Computed values

With ωB97M-V/SMD//B3LYP-D4 with no outer waters, we obtain for aqueous [Ru(C3H2O4)2(H2O)2]²⁻ (octahedral, singlet, ligand bound by 4 carboxyl O; ligand, in any protonation state: malonate) a lowest Wiberg bond index (WBI) among the Ru–carboxyl O bonds of 0.32, a highest WBI among the bonds from Ru to the ligand's carboxyl O atoms of 0.35 and a Ru–O(H2O) WBI of 0.24.